First-principles data

compound  space group  system  method  remark  result
Ca₂Mn₃O₈  No. 12  -  r2SCAN+U  -  E_form -2.43 eV atom⁻¹
SrZr(BO₃)₂  No. 148  -  DFT (r2SCAN)  -  compression modulus 110 GPa
(0001) Ta₅Mo₄Fe surface  No. 166  -  DFT (r2SCAN)  -  γ_surf 3.21 J/m^2
chalcopyrite AgGaSe2  I-42d  gap: HSE06, wavelength: 589, thickness: 500  DFT (r2SCAN)  -  calculated Kane parameter E_p for the transition across the lowest direct bandgap 2.69 eV
(101̄1) Hf₂NiAl₃ surface  No. 166  -  DFT (r2SCAN)  on the Hf side of (10−11), next to Al and Hf  r2SCAN dissociative adsorption energy of CO (adjacent fragments) -3.25 eV
SrMg₆Zn₃  No. 11  -  r2SCAN+rVV10  -  elongation of the Wulff shape 1.04; particle flatness (Wulff model) 1.02; surface area fraction of the dominant form on the equilibrium crystal shape 20 %; average surface energy of the equilibrium crystal shape 0.86 J/m^2; formation energy ΔE_f for a 5 nm crystallite 0.061 eV atom⁻¹; sphericity (Wulff construction) 0.95
Mg2ScTaO6  R3  -  DFT (r2SCAN)  -  E_form -3.27 eV atom⁻¹
Sc₂FeC₂  No. 12  He in an interstitial position (Heᵢ)  DFT (r2SCAN)  -  Δμ_tot of the cell upon incorporation of a single He atom 0.34 μB
Ag₁₆Zn₈Sn₇MoTe₈S₂₄  No. 8  -  r2SCAN+rVV10  the magnetic order is undecided  maximum atomic magnetic moment μ_max 1.11 μB; saturation magnetic polarisation J_s 0.01 T; energy change from FM to the most stable non-FM ordering 0.0 meV per magnetic atom
MgSiO3  C2/c  (100) surface  band alignment (HSE06, as a correction to r2SCAN)  a learned potential puts a cut that couldn't be used 0.43 J/m² lower; the crystal distorts in a learned potential  HSE06 conduction band offset relative to GaN 1.22 eV; HSE06 valence band offset (hole barrier) from GaN 1.69 eV; limiting energy barrier from GaN at the lowest-energy facet with the HSE06 hybrid functional 1.22 eV
LiNbWO₆  No. 113  -  DFT (r2SCAN)  -  net magnetization 0.00 Bohr magnetons per atom
AgBi11In20Se48  P1  -  hybrid DFT (HSE06)  -  calculated minimum direct band gap 1.84 eV
yttrium orthovanadate  No. 141  -  HSE06 with spin-orbit coupling where it matters, at 300 K  -  electron density-of-states effective mass (HSE06) 1.14 m0
CaNiIrSi2  I-4m2  -  DFT (r2SCAN)  -  E_form -0.81 eV atom⁻¹
La3Pd2Cu3  Cmcm  (010) surface  RPBE  -  RPBE adsorption energy of O -2.11 eV; RPBE-calculated adsorption energy E_ads for OOH 1.84 eV; RPBE adsorption energy of O relative to that of OOH -3.95 eV
YMgAg  No. 189  -  DFT (r2SCAN)  -  E_form -0.28 eV atom⁻¹